| crystal | space group | case | functional | remark | result |
|---|---|---|---|---|---|
| ordered PtPdGe0.5Si1.5 | Pm | ε_biax = -3% in the (001) plane | PET-OMAD-S (machine-learned potential) | - | E(ε) − E(0) 18.87 meV atom⁻¹; mean in-plane stress σ∥ (positive = tensile) -6.750 GPa |
| NbSiC2 | P3m1 | - | LAK | doubtful: it includes the strain energy of another functional's geometry | heat of formation -0.04 eV/atom |
| Ni3Co4Mn | P-4m2 | +2% strain applied along the [001] axis | revTPSS | - | net magnetization 1.50 μB/atom |
| 1T-TiTe2 | P-3m1 | - | vdW-DF-cx | without LO-TO splitting | ω_max(Γ) 256 cm⁻¹ |
| ZnCo | P-6m2 | ε_biax = +1.5% in the (0001) plane | DFT (PBE) | - | cell volume per atom 12.5 Å^3/atom |
| LiAu6Cd | P4/mmm | - | PET-OMat-S (machine-learned potential) | - | cell volume per atom 17.6 Å^3/atom |
| TiTaS4 | P-3m1 | - | rev-vdW-DF2 | - | calculated density 5.237 g/cc; average nearest-neighbor distance 2.447 Å; lattice parameter a 3.367 Å; unit cell dimension c 11.53 Å; average of the 3 shortest interatomic distances from the S site 2.447 Å |
| LaLi4Ba | F-43m | - | DFT (PBEsol) | - | density of states N(E) averaged over approximately EF ± 0.2 eV 1.131 states/eV per atom |